ordered ZnSe0.5S0.5 (P4/mmm, No. 123), 1:1 superlattice by LDA -> average volume per atom 16.5 A^3/atom
Pt2Mg3Ag3 intermetallic (R-3m, No. 166), 1:1 superlattice by r2SCAN -> average DOS within approximately ±0.4 eV of the Fermi level 0.343 states/eV per atom
cerium gold silicide CeAuSi (P63mc, No. 186) by PBEsol -> average DOS within approximately ±0.4 eV of the Fermi level 3.033 states/eV per atom, spin polarisation of the electronic states near the Fermi level 53.33 %, maximum site-projected spin moment 0.659 μB
RuCoCaSiGe (P4mm, No. 99), 2:2 superlattice by PBEsol -> computed electronic band gap 0.00 eV